DFT results

DFT-r2SCAN gives WRh₂O₆ (#136) a field gradient Vzz (Rh) of 4.19 ×10²¹ V/m², a field gradient's asymmetry (Rh) of 0.69, a field gradient Vzz (W) of -4.61 ×10²¹ V/m² and a field gradient's asymmetry (W) of 0.74.
r2SCAN+U predicts that V₃KFr₂F₁₂ (#148) has a mean Bader basin volume (Fr) of 41.5 Å³, a mean Bader basin volume (K) of 19.1 Å³, a mean Bader basin volume (V) of 7.8 Å³ and a mean Bader basin volume (F) of 15.5 Å³.
DFT-r2SCAN predicts that RhPtO₄ (#109) has an energy of formation of -0.78 eV/atom.
r2SCAN+rVV10 predicts that UPaK₂Se₄ (#10) has a sizes of spin moments (with spin-orbit coupling, Pa) of 1.20 μB and a sizes of spin moments (with spin-orbit coupling, U) of 2.51 μB.